| crystal | symmetry | system | functional | result |
|---|---|---|---|---|
| WGeSi | - | (100) film, about 8 Å thick, with V for the outermost Ge | LDA | net magnetic moment μ 0.10 μB per atom |
| HgZnSnSe2S2 | C2 | - | PET-OMAD-S (machine-learned potential) | volume per atom 25.2 A^3/atom |
| NbCu | P63/mmc | - | PBEsol | a-axis lattice constant 3.978 Å; c lattice constant 4.672 Å |
| TiNbB2 | Amm2 | Zr substituting for Nb, 1 in 7 | r2SCAN | a-axis lattice constant 3.102 Å; b-axis lattice constant 3.309 Å; c lattice constant 8.688 Å; average nearest-neighbor distance at the 7-coordinate dopant site 2.468 Å; atomic volume change ΔΩ/Ω_0 1.379 % |